Calculated properties

## Nb(N(CH3)2)2 adsorbed on Si-terminated NbSi2(10-12)
rev-vdW-DF2 results
closest Nb(ads)–Si(surf) contact: 2.52 Å
shortest Nb_ads–Nb_surf distance: 3.17 Å
closest N(ads)–Si(surf) contact: 1.85 Å
Nb–N bond length in the adsorbate: 2.43 Å
longest C-N bond length in the adsorbate: 1.48 Å